Relaxed structures from a DFT study of these cases:
- C on O's site with added H near the interface of amorphous HfO2 on amorphous InGaZn4O7
- C on O's site near the interface of amorphous HfO2 on amorphous InGaZn4O7

They can include metastable forms and reference structures, such as a clean host or a free molecule. Learned potentials proposed many of the starting structures, and made any amorphous part.

A periodic cell (CGa11HHf40In11O156Zn44, charge +4, net moment 1 μB), relaxed in r2SCAN:
264
Lattice="11 0 0 0 11 0 0 0 26.5684" pbc="T T T"
O 4.435 8.62 0.01
O 2.979 6.463 0.585
O 10.977 7.138 0.578
In 1.449 2.557 0.83
O 6.782 8.986 0.879
O 9.701 9.503 0.907
Zn 0.082 10.841 0.988
Zn 7.324 7.125 1.086
O 1.879 10.033 1.12
Zn 2.832 8.399 1.22
O 6.161 5.568 1.308
Zn 5.886 1.794 1.423
O 1.315 4.52 1.421
O 5.165 10.991 1.489
In 7.978 10.524 1.596
Zn 4.378 5.968 1.906
O 10.801 1.584 1.996
Zn 3.299 0.051 2.059
Zn 10.143 7.946 2.185
O 7.721 1.45 2.324
O 2.573 1.82 2.445
Zn 5.538 9.188 2.429
O 5.261 3.274 2.485
O 8.831 4.099 2.621
Zn 6.856 4.299 2.64
O 4.202 7.867 2.682
Ga 9.245 2.342 2.771
O 8.395 7.27 2.763
Zn 1.451 5.238 3.139
O 3.396 5.5 3.619
O 7.008 9.959 3.58
Zn 0.927 1.776 3.669
In 3.658 3.203 3.713
O 0.067 6.466 3.726
O 10.218 9.155 3.928
In 8.943 5.679 4.034
O 3.904 10.553 3.959
O 1.641 3.508 4.329
Ga 3.654 7.235 4.343
Zn 5.705 0.209 4.372
Zn 8.163 8.68 4.443
O 9.887 1.829 4.513
O 6.978 4.819 4.549
O 2.142 8.341 4.614
Ga 0.351 7.946 4.803
Zn 10.06 10.899 4.793
O 4.944 2.071 5.03
O 1.202 0.298 5.108
Ga 2.679 10.052 5.182
Zn 6.313 3.33 5.501
O 8.082 7.145 5.621
Zn 0.829 4.649 5.658
O 4.886 7.421 5.661
O 9.859 4.895 5.789
Zn 6.34 6.158 5.861
Zn 9.465 2.992 6.106
O 8.879 10.28 6.211
O 5.951 10.831 6.374
Ga 1.107 1.416 6.606
O 10.943 7.926 6.588
Zn 4.573 1.249 6.75
O 7.692 2.352 6.757
O 1.954 5.773 6.75
Zn 5.237 8.989 6.76
O 0.375 3.049 6.913
O 5.388 4.64 6.908
O 3.274 9.641 6.9
Ga 7.644 0.421 6.956
In 9.322 6.494 7.18
O 2.745 1.2 7.43
Zn 3.698 5.356 7.461
Zn 10.243 9.536 7.537
O 10.876 0.497 7.683
Zn 1.493 7.385 7.934
Zn 0.999 4.458 8.226
O 7.795 5.348 8.196
O 6.205 8.267 8.335
In 6.565 3.607 8.417
O 5.181 2.003 8.481
Ga 2.55 10.466 8.461
O 10.844 5.95 8.645
O 7.643 0.166 8.781
O 1.098 9.266 8.823
O 9.216 8.149 8.852
O 2.751 4.159 8.963
O 3.288 6.961 8.963
Zn 3.286 2.335 9.203
Ga 0.207 1.149 9.335
Zn 5.688 0.493 9.535
Zn 4.541 8.341 9.485
O 0.018 3.097 9.641
In 6.729 6.425 9.587
O 4.07 10.247 9.61
O 1.933 0.827 9.839
In 7.545 9.29 9.808
Ga 10.031 6.839 10.035
O 5.383 4.868 10.071
O 7.349 3.011 10.424
In 3.334 5.488 10.507
O 10.115 0.438 10.589
Zn 8.138 1.219 10.624
In 0.053 9.468 10.741
C 10.713 3.499 10.802
H 10.86 4.592 10.886
O 8.551 6.081 10.929
O 6.058 7.953 10.858
O 3.958 2.154 11.089
O 0.395 7.399 11.121
O 6.707 10.953 11.117
Zn 5.529 3.315 11.404
O 8.971 8.94 11.408
Zn 8.306 4.253 11.544
In 3.381 0.051 11.568
O 1.697 9.836 12.002
Zn 10.438 2.038 12.135
O 2.055 4.668 12.073
O 3.766 6.835 12.142
Zn 2.136 7.94 12.135
Zn 2.59 2.73 12.393
O 8.749 1.368 12.634
Zn 8.412 7.38 12.563
Ga 5.21 7.95 12.627
O 4.684 9.707 12.597
Zn 8.784 10.399 12.645
Zn 6.172 10.989 13.031
O 1.021 1.678 13.061
O 5.08 4.077 13.158
Zn 0.609 5.57 13.221
O 8.219 4.108 13.432
O 6.66 7.085 13.435
O 3.779 0.902 13.502
Zn 3.438 5.136 13.621
O 9.723 6.578 13.784
O 1.5 7.209 13.779
Zn 1.06 10.805 13.834
O 6.449 1.759 13.931
Zn 6.491 5.101 13.886
O 10.277 9.897 13.876
O 7.421 9.806 14.024
Ga 8.187 2.344 14.218
O 2.854 3.203 14.34
Zn 10.814 8.101 14.418
O 10.893 4.213 14.486
O 4.597 8.197 14.726
Zn 4.062 10.243 14.654
Hf 4.703 2.273 14.766
Hf 1.062 2.643 15.04
O 2.2 9.683 14.972
O 9.511 1.513 15.297
Hf 9.252 5.191 15.277
O 3.112 5.732 15.448
Hf 8.864 10.282 15.449
Hf 2.623 7.691 15.496
O 7.261 5.808 15.571
Hf 6.518 7.766 15.589
O 1.088 0.829 15.718
O 8.161 3.558 16.009
O 8.485 8.305 16.031
O 4.724 0.702 16.084
O 5.052 3.796 16.087
O 0.703 7.712 16.195
O 7.555 0.458 16.448
O 10.39 9.847 16.645
O 1.816 3.321 16.798
O 9.738 5.919 17.039
O 5.444 6.62 17.006
O 5.933 9.134 16.99
Hf 1.41 10.278 16.998
Hf 3.365 4.648 17.162
O 2.964 8.814 17.228
Hf 8.784 1.985 17.308
Hf 6.608 4.703 17.375
Hf 10.203 7.896 17.522
Hf 5.889 0.101 17.638
O 10.232 3.441 18.058
O 2.064 0.703 18.198
Hf 4.533 7.972 18.21
O 10.289 0.931 18.273
O 7.335 3 18.324
O 2.998 6.288 18.301
Hf 0.955 2.287 18.52
O 4.924 4.346 18.51
O 7.711 5.868 18.731
O 0.466 9.263 18.712
O 7.651 0.468 18.873
O 8.796 8.683 18.873
O 4.816 9.921 18.982
O 0.174 6.634 19.12
O 5.189 1.541 19.203
O 2.357 3.841 19.168
Hf 9.582 5.075 19.164
Hf 9.411 10.591 19.607
O 5.661 7.415 19.822
Hf 4.23 3.273 20.08
Hf 1.831 5.69 20.052
Hf 7.708 7.649 20.229
Hf 7.261 2.048 20.307
O 8.67 3.664 20.432
O 0.681 2.035 20.521
Hf 1.201 8.906 20.494
Hf 4.451 0.035 20.571
O 2.767 7.574 20.622
O 10.975 4.665 20.739
O 2.493 10.392 20.682
O 9.025 1.158 20.834
O 9.005 6.386 20.946
O 5.938 3.462 21.099
O 10.931 10.422 21.075
O 3.422 1.731 21.205
O 3.569 4.989 21.18
O 8.409 9.533 21.253
O 6.273 0.534 21.395
Hf 10.061 2.759 21.576
Hf 4.744 7.403 21.665
Hf 1.645 0.829 21.897
O 4.811 9.464 21.861
O 0.014 7.975 22.029
O 6.79 7.961 22.11
O 1.425 5.921 22.3
Hf 10.249 5.908 22.462
O 5.778 5.907 22.637
Hf 6.728 10.002 22.629
O 7.872 2.553 22.702
O 1.748 3.144 22.896
Hf 10.016 9.872 22.897
O 10.865 1.18 22.982
Hf 6.538 4.081 22.955
Hf 2.931 4.62 23.096
O 1.534 9.723 23.058
O 10.351 3.96 23.212
O 3.615 7.374 23.351
O 8.301 5.439 23.494
Hf 1.579 7.688 23.47
O 4.637 3.493 23.608
O 8.365 10.88 23.551
O 2.428 0.943 23.827
O 8.928 8.241 23.751
Hf 7.169 7.101 24.077
O 5.767 0.648 24.219
O 6.173 8.928 24.443
Hf 0.554 2.489 24.505
O 10.995 6.724 24.496
Hf 7.758 1.466 24.622
Hf 4.076 1.873 24.804
O 2.475 5.688 24.775
O 10.769 9.737 24.844
Zn 9.139 4.132 24.865
O 7.175 3.549 25.003
O 9.529 2.18 25.13
Hf 1.863 10.419 25.12
O 5.663 6.114 25.226
O 2.138 8.377 25.305
Hf 3.96 7.129 25.408
O 2.446 2.938 25.567
O 0.008 4.124 25.729
Hf 9.874 8.11 25.668
O 3.725 0.068 25.779
O 8.202 7.032 25.908
O 0.798 0.957 26.028
Hf 5.612 10.19 26.002
O 7.327 0.384 26.303
O 5.21 2.653 26.345
Zn 5.949 4.454 26.262
Hf 1.107 5.688 26.344

A periodic cell (CGa11HHf40In11O156Zn44, net moment 1 μB), relaxed in r2SCAN:
264
Lattice="11 0 0 0 11 0 0 0 26.5684" pbc="T T T"
O 4.382 8.611 0.138
O 10.943 7.105 0.543
O 2.948 6.466 0.663
In 1.469 2.5 0.845
O 6.777 8.961 0.899
O 9.718 9.488 0.856
Zn 7.346 7.104 1.111
Zn 0.159 10.77 1.054
O 6.186 5.541 1.308
Zn 5.922 1.783 1.404
O 1.284 4.462 1.475
Zn 2.863 8.357 1.459
O 1.866 9.956 1.485
O 5.178 10.973 1.509
In 7.995 10.504 1.574
O 10.869 1.557 2.022
Zn 4.44 6.012 1.956
Zn 3.336 0.055 2.135
Zn 10.178 7.925 2.166
O 7.815 1.432 2.313
O 2.641 1.854 2.464
Zn 5.546 9.141 2.501
O 5.425 3.229 2.56
O 8.924 4.121 2.653
Zn 6.947 4.358 2.68
Ga 9.315 2.356 2.768
O 8.439 7.255 2.772
O 4.256 7.794 2.865
Zn 1.499 5.174 3.212
O 3.479 5.411 3.597
O 0.143 6.516 3.623
O 7.067 9.947 3.562
Zn 1.007 1.843 3.71
In 3.763 3.206 3.719
O 10.283 9.184 3.881
O 4.03 10.583 3.979
In 9.074 5.708 4.1
Zn 5.828 0.252 4.354
O 1.75 3.523 4.431
Zn 8.236 8.693 4.445
O 9.988 1.885 4.506
O 7.125 4.878 4.601
Ga 3.648 7.043 4.592
O 2.224 8.364 4.551
Ga 0.435 7.969 4.731
Zn 10.171 10.947 4.699
O 5.062 2.063 5.015
O 1.304 0.302 5.081
Ga 2.779 10.041 5.141
Zn 6.406 3.359 5.455
O 8.311 7.199 5.656
O 5.092 7.377 5.689
O 10.084 4.965 5.832
Zn 1.074 4.693 5.901
Zn 9.601 3.076 6.097
Zn 6.574 6.141 6.079
O 8.927 10.397 6.081
O 2.416 6.104 6.213
O 6.061 10.851 6.354
O 0.129 7.948 6.537
Ga 1.214 1.364 6.63
Zn 4.718 1.295 6.75
O 7.811 2.427 6.717
Zn 5.431 8.989 6.697
O 3.377 9.515 6.84
Ga 7.733 0.51 6.929
O 0.498 3.012 6.914
O 5.413 4.507 6.854
In 9.518 6.584 7.307
Zn 10.252 9.585 7.331
O 2.889 1.146 7.38
Zn 3.75 5.279 7.378
Zn 2.015 7.666 7.508
O 0.118 0.33 7.693
O 7.696 5.513 7.95
O 6.434 8.34 8.31
In 6.652 3.643 8.397
Ga 2.73 10.473 8.415
O 5.284 2.026 8.466
O 7.751 0.286 8.742
Zn 0.683 3.892 8.716
O 10.774 5.609 8.682
O 3.564 6.92 8.739
O 9.445 8.418 8.707
O 2.679 4.149 8.818
O 1.502 9.128 8.75
Zn 3.375 2.365 9.208
Ga 0.297 0.926 9.44
Zn 4.712 8.364 9.354
O 4.25 10.238 9.546
In 6.853 6.446 9.603
Zn 5.745 0.609 9.682
O 2.105 0.768 9.822
O 10.747 2.589 9.818
In 7.75 9.357 9.751
O 5.451 4.871 10.007
In 10.997 8.961 10.24
In 3.453 5.546 10.31
Zn 8.307 1.325 10.419
O 7.439 3.101 10.398
O 10.155 10.879 10.389
Ga 10.435 5.882 10.469
O 6.013 7.925 10.816
O 8.514 6.112 10.88
O 0.691 7.176 10.912
O 4.223 1.98 10.998
O 6.92 10.946 11.085
Zn 5.659 3.327 11.365
O 8.95 8.828 11.465
In 3.368 10.877 11.48
Zn 8.646 4.199 11.56
O 2.526 4.352 11.817
H 1.533 4.477 11.809
C 10.698 4.519 11.818
Zn 10.702 2.564 11.853
O 1.628 9.749 11.92
O 3.708 6.757 12.133
Zn 2.055 7.88 12.164
Zn 9.402 10.556 12.233
O 9.057 1.495 12.321
Zn 2.827 2.435 12.398
Zn 8.336 7.336 12.519
Ga 5.171 7.877 12.531
O 4.723 9.665 12.573
Zn 6.373 10.758 12.934
O 1.042 1.726 12.973
O 5.156 3.994 13.148
Zn 0.259 5.595 13.344
O 3.75 0.883 13.443
O 6.571 7.02 13.403
O 8.204 4.092 13.515
Zn 3.503 5.087 13.585
Zn 1.06 10.814 13.666
O 6.53 1.602 13.793
O 1.361 7.144 13.808
Ga 8.262 2.266 13.859
Zn 6.525 5.075 13.911
O 9.564 6.65 13.942
O 10.201 9.966 13.882
O 2.933 3.196 14.314
O 7.144 9.583 14.296
Zn 10.732 8.172 14.421
Zn 4.07 10.22 14.604
Hf 4.802 2.224 14.685
O 4.5 8.184 14.74
O 10.87 4.244 14.866
O 2.16 9.705 14.904
Hf 1.116 2.671 14.964
O 9.292 1.518 15.195
O 3.071 5.725 15.404
Hf 8.726 10.325 15.371
Hf 9.216 5.247 15.454
Hf 2.57 7.693 15.456
Hf 6.484 7.839 15.531
O 0.973 0.862 15.632
O 7.208 5.876 15.612
O 4.745 0.671 16.017
O 5.056 3.742 16.042
O 8.462 8.325 16.109
O 8.13 3.732 16.238
O 0.638 7.882 16.206
O 7.51 0.446 16.545
O 10.25 9.972 16.599
O 1.853 3.27 16.787
Hf 1.305 10.284 16.89
O 5.332 6.554 17.022
O 5.86 9.086 17.022
Hf 3.356 4.624 17.111
Hf 8.699 2.044 17.241
O 9.759 6.029 17.208
O 2.886 8.784 17.209
Hf 6.547 4.699 17.393
Hf 10.082 8.041 17.498
Hf 5.822 0.059 17.673
O 1.942 0.694 18.109
O 10.211 3.501 18.075
Hf 4.444 7.911 18.21
O 10.14 1.011 18.283
O 7.216 2.857 18.349
O 2.934 6.226 18.295
Hf 0.888 2.301 18.503
O 4.845 4.256 18.503
O 0.29 9.416 18.664
O 7.621 5.781 18.762
O 8.71 8.667 18.919
O 7.484 0.294 19.003
O 4.721 9.866 18.981
O 5.062 1.477 19.21
O 2.281 3.797 19.208
Hf 9.503 5.08 19.212
O 0.291 6.885 19.35
Hf 9.347 10.598 19.578
O 5.612 7.408 19.841
Hf 4.152 3.215 20.093
Hf 1.82 5.67 20.081
Hf 7.179 1.974 20.332
Hf 7.63 7.688 20.307
O 8.613 3.626 20.404
Hf 1.045 8.752 20.382
O 0.61 1.986 20.51
O 2.751 7.563 20.603
O 2.373 10.299 20.564
Hf 4.328 10.958 20.564
O 10.919 4.668 20.732
O 8.967 1.116 20.849
O 8.96 6.401 20.93
O 5.864 3.404 21.109
O 10.858 10.333 21.066
O 3.307 1.658 21.193
O 3.545 4.985 21.187
O 8.326 9.509 21.29
O 6.138 0.504 21.434
Hf 10.002 2.728 21.573
Hf 4.663 7.372 21.678
Hf 1.559 0.7 21.841
O 4.683 9.434 21.904
O 10.93 7.98 22.072
O 6.685 7.976 22.168
O 1.384 5.938 22.309
Hf 10.197 5.889 22.471
O 5.716 5.871 22.643
O 7.82 2.514 22.67
Hf 6.567 10.03 22.728
O 10.818 1.149 22.945
Hf 9.858 9.857 22.853
O 1.711 3.253 22.958
Hf 6.519 4.058 22.97
O 1.634 9.71 23.01
Hf 2.935 4.675 23.142
O 10.278 3.934 23.203
O 8.254 5.48 23.428
O 3.542 7.27 23.367
Hf 1.513 7.703 23.472
O 4.603 3.471 23.628
O 8.26 10.877 23.565
O 2.34 0.988 23.786
O 8.81 8.259 23.786
Hf 7.087 7.062 24.101
O 5.707 0.577 24.232
Hf 0.524 2.46 24.49
O 10.934 6.705 24.473
O 6.032 8.874 24.509
Hf 7.74 1.505 24.653
O 10.768 9.657 24.731
Hf 4.045 1.875 24.85
Zn 9.123 4.139 24.902
O 2.439 5.667 24.863
O 7.169 3.577 24.97
Hf 1.828 10.421 25.007
O 9.528 2.088 25.106
O 5.576 6.103 25.256
O 2.128 8.4 25.293
Hf 3.892 7.156 25.478
O 2.384 2.905 25.585
Hf 9.832 8.085 25.641
O 10.969 4.098 25.739
O 3.648 0.019 25.768
O 8.177 6.976 25.907
O 0.801 0.87 26.048
Hf 5.548 10.176 26.064
O 7.272 0.394 26.32
Zn 5.897 4.392 26.269
O 5.099 2.594 26.368
Hf 1.081 5.628 26.411

A periodic cell (CGa11HHf40In11O156Zn44, charge +4, net moment 1 μB), relaxed in r2SCAN:
264
Lattice="11 0 0 0 11 0 0 0 26.5684" pbc="T T T"
O 4.458 8.621 0.022
O 2.994 6.48 0.597
O 10.98 7.148 0.581
In 1.444 2.596 0.833
O 6.786 9.007 0.917
O 9.72 9.516 0.916
Zn 0.096 10.864 1.007
Zn 7.335 7.151 1.12
O 1.907 10.055 1.081
O 6.163 5.595 1.306
Zn 2.873 8.423 1.264
O 5.182 0.023 1.477
Zn 5.895 1.828 1.468
O 1.316 4.553 1.452
In 7.996 10.545 1.616
Zn 4.39 6.003 1.941
Zn 3.308 0.106 2.042
O 10.808 1.621 1.996
Zn 10.145 7.952 2.208
O 7.749 1.495 2.286
O 2.574 1.871 2.451
O 5.28 3.314 2.516
Zn 5.537 9.227 2.473
O 8.842 4.172 2.642
Zn 6.868 4.364 2.671
O 4.211 7.891 2.727
Ga 9.253 2.412 2.756
O 8.385 7.308 2.8
Zn 1.432 5.273 3.184
O 3.398 5.528 3.627
O 7.008 10.015 3.595
Zn 0.923 1.86 3.686
In 3.654 3.249 3.733
O 0.057 6.551 3.696
O 10.201 9.227 3.933
O 3.905 10.611 3.93
In 8.961 5.741 4.099
Zn 5.693 0.237 4.419
O 1.64 3.572 4.376
Ga 3.629 7.25 4.404
O 9.885 1.927 4.502
Zn 8.158 8.736 4.475
O 6.995 4.889 4.572
O 2.133 8.411 4.556
Zn 10.04 10.994 4.732
Ga 0.349 8.012 4.805
O 1.195 0.363 5.101
O 4.936 2.119 5.054
Ga 2.671 10.109 5.146
Zn 6.283 3.408 5.511
O 8.109 7.228 5.689
O 4.891 7.459 5.696
Zn 0.871 4.729 5.765
O 9.896 4.995 5.851
Zn 6.383 6.228 5.918
Zn 9.446 3.092 6.096
O 8.834 10.456 6.153
O 5.913 10.864 6.405
Ga 1.102 1.44 6.625
O 2.068 5.988 6.564
O 10.937 8.032 6.582
Zn 4.56 1.3 6.781
O 7.68 2.428 6.777
O 0.349 3.071 6.918
O 5.412 4.689 6.911
Zn 5.172 9.009 6.863
O 3.25 9.695 6.858
Ga 7.584 0.506 6.984
In 9.36 6.641 7.303
Zn 3.713 5.446 7.375
Zn 10.152 9.683 7.425
O 2.736 1.244 7.451
O 10.973 0.507 7.768
Zn 1.55 7.415 7.874
O 7.804 5.411 8.179
In 6.583 3.631 8.419
Zn 0.897 4.291 8.359
O 6.143 8.284 8.431
Ga 2.527 10.482 8.439
O 5.167 2.062 8.511
O 10.91 5.948 8.634
O 7.53 0.215 8.81
O 9.278 8.505 8.768
O 2.761 4.167 8.851
O 3.384 6.947 8.946
O 1.272 9.143 8.868
Zn 3.266 2.329 9.211
Ga 0.203 1.26 9.434
O 4.077 10.354 9.546
Zn 5.65 0.535 9.575
In 6.708 6.428 9.586
Zn 4.434 8.41 9.743
In 7.504 9.285 9.767
O 1.929 0.81 9.872
O 0.159 3.133 9.878
O 5.435 4.794 10.048
O 10.004 0.253 10.385
In 3.382 5.434 10.376
Ga 10.371 5.821 10.404
In 10.742 9.056 10.363
O 7.33 2.903 10.453
Zn 8.138 1.129 10.638
O 8.521 5.953 10.903
C 0.044 3.972 11.027
O 6.029 7.826 10.966
O 3.874 2.158 11.135
O 0.366 7.176 11.196
O 6.628 10.855 11.196
Zn 5.497 3.251 11.365
O 8.828 8.817 11.426
Zn 8.243 4.157 11.548
In 3.164 10.889 11.515
O 1.319 4.322 11.64
O 3.695 8.791 11.741
H 10.489 3.408 11.798
O 1.163 10.007 11.977
Zn 10.686 0.687 12.146
Zn 1.948 8.068 12.058
Zn 2.397 2.706 12.234
O 3.73 6.13 12.292
Zn 8.288 7.21 12.461
O 8.842 1.119 12.611
Ga 4.953 7.612 12.575
Zn 8.517 10.135 12.723
Zn 6.132 0.037 13.078
O 1.001 1.621 13.076
O 5.252 3.847 13.221
Zn 0.544 5.625 13.155
O 4.215 0.401 13.353
O 8.35 4.022 13.449
O 6.547 6.92 13.408
O 1.484 7.229 13.721
Zn 3.646 4.905 13.803
O 9.637 6.566 13.778
Zn 6.606 4.97 13.917
O 10.123 9.866 13.976
Zn 1.026 10.655 13.967
O 6.621 1.707 14.077
Ga 8.386 2.242 14.07
O 2.885 3.029 14.151
O 7.203 9.664 14.152
Zn 10.747 8.049 14.378
O 4.54 8.179 14.493
O 0.036 4.336 14.553
Hf 4.797 2.248 14.716
Zn 4.146 10.17 14.936
Hf 0.97 2.57 14.999
O 2.259 9.644 14.999
O 9.747 1.84 15.288
Hf 9.315 5.167 15.312
Hf 2.586 7.614 15.443
O 3.081 5.659 15.476
Hf 6.506 7.741 15.456
O 7.3 5.813 15.561
Hf 8.793 10.102 15.554
O 1.099 0.746 15.712
O 5.036 3.732 16.035
O 4.75 0.717 16.091
O 0.687 7.71 16.147
O 8.452 8.214 16.073
O 8.178 3.672 16.154
O 7.68 0.511 16.442
O 1.863 3.216 16.728
O 10.365 9.82 16.711
O 5.875 9.165 16.832
O 5.432 6.62 16.921
Hf 1.428 10.225 17.022
O 9.794 5.909 17.078
Hf 3.364 4.577 17.195
O 2.99 8.742 17.179
Hf 8.86 2.058 17.281
Hf 6.665 4.697 17.372
Hf 5.945 0.103 17.644
Hf 10.268 7.843 17.587
O 10.306 3.447 18.083
O 2.102 0.647 18.192
Hf 4.565 7.934 18.167
O 10.316 0.93 18.275
O 7.355 2.928 18.338
O 3.029 6.247 18.319
Hf 0.997 2.244 18.514
O 4.954 4.289 18.482
O 7.724 5.817 18.722
O 0.548 9.209 18.717
O 7.634 0.364 18.91
O 8.839 8.641 18.883
O 4.875 9.893 18.938
O 2.386 3.811 19.129
O 0.209 6.626 19.146
O 5.202 1.508 19.18
Hf 9.608 5.056 19.19
Hf 9.424 10.579 19.601
O 5.69 7.407 19.804
Hf 4.265 3.245 20.085
Hf 1.863 5.662 20.073
Hf 7.288 2.017 20.309
Hf 7.731 7.652 20.262
O 8.701 3.641 20.427
Hf 4.474 0.002 20.545
O 0.72 2.014 20.517
Hf 1.231 8.883 20.527
O 2.789 7.545 20.637
O 0.006 4.648 20.748
O 2.521 10.372 20.677
O 9.054 1.143 20.822
O 9.022 6.367 20.952
O 5.967 3.437 21.093
O 10.947 10.399 21.068
O 3.455 1.702 21.194
O 3.578 4.943 21.178
O 8.42 9.514 21.246
O 6.274 0.525 21.4
Hf 10.096 2.744 21.58
Hf 4.765 7.386 21.661
O 4.832 9.445 21.842
Hf 1.677 0.809 21.907
O 0.03 7.954 22.042
O 6.804 7.956 22.126
O 1.449 5.905 22.312
Hf 10.268 5.899 22.487
O 5.802 5.883 22.607
Hf 6.736 10.002 22.646
O 7.904 2.546 22.695
O 1.779 3.13 22.898
Hf 10.039 9.858 22.903
O 10.893 1.172 22.973
Hf 6.567 4.068 22.962
O 1.556 9.708 23.046
Hf 2.955 4.608 23.117
O 10.378 3.951 23.215
O 3.644 7.357 23.353
O 8.324 5.435 23.513
Hf 1.603 7.675 23.484
O 8.389 10.878 23.534
O 4.663 3.48 23.607
O 2.448 0.93 23.838
O 8.946 8.239 23.756
Hf 7.188 7.098 24.092
O 5.796 0.642 24.219
Hf 0.582 2.478 24.51
O 0.008 6.721 24.504
O 6.19 8.926 24.451
Hf 7.792 1.457 24.629
Hf 4.102 1.867 24.813
O 2.491 5.689 24.787
O 10.794 9.735 24.843
Zn 9.172 4.123 24.881
O 7.19 3.536 25.006
O 9.561 2.172 25.127
O 5.677 6.104 25.209
Hf 1.888 10.415 25.151
O 2.163 8.372 25.307
Hf 3.979 7.13 25.425
O 2.479 2.935 25.569
O 0.049 4.114 25.743
Hf 9.886 8.122 25.685
O 3.755 0.066 25.78
O 8.203 7.059 25.926
O 0.822 0.964 26.035
Hf 5.641 10.191 26.022
O 7.376 0.356 26.289
Zn 5.979 4.462 26.275
O 5.243 2.652 26.359
Hf 1.126 5.705 26.368
